## Hf3Hg2B4 (P-3m1)
DFT (LDA) results
volume: 13 Å³ per atom

## BiPtSr (P-6m2, No. 187)
r²SCAN+rVV10 results
volume: 28 Å³ per atom